DFT results

Calculations on the reaction NH3(g) → NH2* + H* (dissociative adsorption) at two neighbouring top atoms (bare C and bare C) on otherwise H-covered 4H-SiC(000-1) (0.98 nm² simulation cell) with r2SCAN+rVV10 yield a transition-state interatomic distance of the N–C bond made in the reaction of 1.52 Å, a transition-state interatomic distance of the H–C bond made in the reaction of 1.72 Å, a d(N–H) at the TS (bond cleaved) of 1.21 Å and a minimum possible magnitude of the imaginary frequency at the saddle point of 749 cm-1.